With PBEsol ΔSCF on r2SCAN+rVV10 geometries, we obtain for a Zr atom (in a molecule with no bond to the surface; bonded to 3 N and 5 C) of intact adsorbed ZrCp(NMe2)3 on α-cristobalite SiO2(101) with 4.9 single silanols per nm² (coverage 0.61 per nm²) (remark: not checked against measurements; at best metastable, as a reacted form is lower; less sure for a transition metal in a compound) a core-level Zr 3d5/2 binding-energy shift (relative to Zr bonded to 3 N and 5 C in gaseous ZrCp(NMe2)3) of 0.71 eV.

With HSE06 ΔSCF on r2SCAN+rVV10 geometries, we obtain for a surface Zr atom (bonded to 6 O, and to O of the adsorbate; 1.1 Å below the adsorbate-free surface's top heavy atom) beside reacted SOCl2 (split into ClOS (on O and Zr) and Cl (on Zr)) on clean (-111)-oriented monoclinic ZrO2 surface (coverage 0.75 per nm²) (remark: its lab check passed, but had no case like this; other products may be lower; less sure for a transition metal in a compound) a core-level Zr 3d5/2 binding-energy shift (relative to the substrate's own line) of 0.22 eV.

With r2SCAN ΔSCF on r2SCAN+rVV10 geometries, we obtain for a Zr atom (in C4H13N2OZr; bonded to O and 2 N, and to 2 O of the surface) of the adsorbed product of the step O-Zr(NMe2)3* + H2O → O-Zr(NMe2)2(OH)* + HNMe2 (earlier: Zr(NMe2)4 binds at O-H and loses NMe2 as HNMe2) on amorphous InGaZnO4 with 6.9 OH per nm² (coverage 0.86 per nm²) (remark: not checked against measurements; one small patch, and a learned potential made the glass; the surface is metastable, as it has a lower form; the product may have lower forms; less sure for a transition metal in a compound) a core-level Zr 3d5/2 binding-energy shift (relative to Zr bonded to 4 N in gaseous Zr(NMe2)4) of 0.69 eV, an initial-state part of the Zr 3d5/2 shift (relative to Zr bonded to 4 N in gaseous Zr(NMe2)4) of 1.24 eV and a final-state (screening) part of the Zr 3d5/2 shift (relative to Zr bonded to 4 N in gaseous Zr(NMe2)4) of -0.55 eV.

With HSE06 ΔSCF on r2SCAN+rVV10 geometries, we obtain for a Zr atom (in a molecule with no bond to the surface; bonded to 3 N and 5 C) of intact adsorbed ZrCp(NMe2)3 on NH2/NH-terminated β-Si3N4(0001) with 6.0 NH2 nm⁻² and 6.0 NH nm⁻² (coverage 0.67 per nm²) (remark: not checked against measurements; less sure for a transition metal in a compound) a core-level Zr 3d5/2 binding-energy shift (relative to Zr bonded to 3 N and 5 C in gaseous ZrCp(NMe2)3) of -0.53 eV.

With r2SCAN ΔSCF on r2SCAN+rVV10 geometries, we obtain for a Zr atom (in Cl3Zr; bonded to 3 Cl, and to 2 F and O of the surface) of reacted ZrCl4 (split into Cl3F2Zr (with F2 from the slab, on O and Zn) and Cl (on Zn)) on fluorinated wurtzite ZnO(10-10), with 11.9 F per nm² (coverage 0.75 per nm²) (remark: not checked against measurements; the surface is metastable, as it has a lower form; other products may be lower; less sure, as electrons probably drifted into a level that the hole pulls down; less sure for a transition metal in a compound) a core-level Zr 3d5/2 binding-energy shift (relative to Zr bonded to 4 Cl in gaseous ZrCl4) of 0.13 eV and a final-state (screening) part of the Zr 3d5/2 shift (relative to Zr bonded to 4 Cl in gaseous ZrCl4) of -0.98 eV.

Calculations on a Zr atom (in C6H18N3Zr; bonded to 3 N, and to 4 O of the surface) of the adsorbed product of the step O-H* + Zr(NMe2)4 → O-Zr(NMe2)3* + HNMe2 on hydroxylated (010) surface of β-Ga2O3 with OH densities of 5.8 nm⁻² (terminal) and 5.8 nm⁻² (bridging) (coverage 0.73 per nm²) with PBEsol ΔSCF on r2SCAN+rVV10 geometries (remark: not checked against measurements; the product may have lower forms; less sure for a transition metal in a compound) yield a core-level Zr 3d5/2 binding-energy shift (relative to Zr bonded to 4 N in gaseous Zr(NMe2)4) of 0.34 eV.

Calculations on a Zr atom (in C6H18N3Zr; bonded to 3 N, and to O of the surface) of the adsorbed product of the step O-H* + Zr(NMe2)4 → O-Zr(NMe2)3* + HNMe2 on (2×1)-reconstructed Ge(100) surface with one Ge–OH and one Ge–H per dimer, all Ge–OH on the same side of the row (coverage 0.78 per nm²) with r2SCAN ΔSCF on r2SCAN+rVV10 geometries (remark: not checked against measurements; the product may have lower forms; less sure for a transition metal in a compound) yield a core-level Zr 3d5/2 binding-energy shift (relative to Zr bonded to 4 N in gaseous Zr(NMe2)4) of -0.14 eV, an initial-state part of the Zr 3d5/2 shift (relative to Zr bonded to 4 N in gaseous Zr(NMe2)4) of 0.89 eV and a final-state (screening) part of the Zr 3d5/2 shift (relative to Zr bonded to 4 N in gaseous Zr(NMe2)4) of -1.03 eV.

With r2SCAN ΔSCF on r2SCAN+rVV10 geometries, we obtain for a Zr atom (in Cl3Zr; bonded to 3 Cl, and to 2 Si of the surface) of reacted ZrCl4 (split into Cl3Zr (on Si) and Cl (on Si)) on unpassivated Si(111) surface in the 2×2 adatom–rest-atom structure (coverage 0.65 per nm²) (remark: not checked against measurements; the real surface's full reconstruction is left out; other products may be lower; less sure, as electrons probably drifted into a level that the hole pulls down; less sure for a transition metal in a compound) a core-level Zr 3d5/2 binding-energy shift (relative to Zr bonded to 4 Cl in gaseous ZrCl4) of -3.65 eV and a final-state (screening) part of the Zr 3d5/2 shift (relative to Zr bonded to 4 Cl in gaseous ZrCl4) of -2.52 eV.